* Al2AgLiTe4 [No. 82]: r2SCAN+rVV10 cell volume per atom 29.9 Å³/atom
* ThSrAs2 [No. 141], temperature: 300, grain: 50: Boltzmann equation in PET-OMat, on a structure that the potential relaxed and DFT didn't mean LTC at 300 K (phonon Boltzmann equation, machine-learned force field) 6.37 W/(m K), largest principal value of the lattice thermal conductivity tensor at 300 K (machine learning interatomic potential, phonon BTE) 7.50 W/(m K), κL along the lowest-κ direction at 300 K (MLIP, BTE) 4.11 W/(m K), κL anisotropy (max/min) at 300 K from the phonon BTE with an ML potential 1.83, κL,avg (300 K, isotopically pure, BTE, MLIP) 6.39 W/(m K), average fractional linewidth Γ/ω at T = 300 K from the phonon BTE with an ML potential 1.08 %
* LiAl4O8H3 [No. 160]: DFT-r2SCAN formation energy from the elements -2.59 eV/atom
* Hg2Ga4GeSiP8 [P2]: DFT-HSE06 formation energy from the elements -0.27 eV/atom